Calculated properties

At the r²SCAN+D3(BJ) level, Mo$_2$ReSSe$_5$ (Cm, #8) shows a volume of 20 Å³/atom.
At the PBEsol level, CdZn3S3Se (R3m) (+1.5% shear strain between [0001] and [11-20]) shows an energy relative to the unstrained cell of 0.338 meV/atom and a shear stress of 0.339 GPa.
At the HSE06+D3(BJ) level, CaMnAs (P4/nmm, #129) (remark: doubtful) shows a bulk modulus of 67 GPa.
At the PBEsol level, MgCd$_4$SeS$_4$ (I$\bar{4}$, #82) shows a volume of 25 Å³/atom.
According to vdW-DF3-opt2, TiIrRhPt (Pmmm) has a lowest optical phonon at the zone centre (negative if imaginary) of 121.7 cm⁻¹.
At the PBEsol level, Ag$_8$TeF$_6$ (R$\bar{3}$, #148) shows a density of states within about 0.4 eV of the Fermi level of 0.154 states/eV per atom, a shear modulus (Hill average) of 12.56 GPa, a Young's modulus (Hill average) of 35.08 GPa, an elastic constant C11 of 60.99 GPa, an elastic constant C12 of 41.39 GPa and an elastic constant C13 of 67.87 GPa.
According to SevenNet-0 (machine-learned potential), Ti$_2$Pt$_2$Ni$_2$InAl (P$\bar{4}$m2, #115) ([001] axis strained uniaxially by -0.5%) has a lowest optical phonon at the zone centre (negative if imaginary) of -52.29 cm⁻¹.
At the HSE06 level, CdNiC$_2$O$_6$ (R$\bar{3}$, #148) (-2% (0001) biaxial strain) shows a strain normal to the (0001) plane of 2.474 %.